Calculated properties

DFT-r2SCAN gives Zr3Ni2Ga4 (C2/m) a Fermi-level DOS projected onto Zr 4d orbitals (per eV per Zr atom) of 0.72, a Fermi-level DOS projected onto Ni 3d orbitals (per eV per Ni atom) of 0.63, a Fermi-level DOS projected onto Ga 4s orbitals (per eV per Ga atom) of 0.016 and a Fermi-level DOS projected onto Ga 4p orbitals (per eV per Ga atom) of 0.24.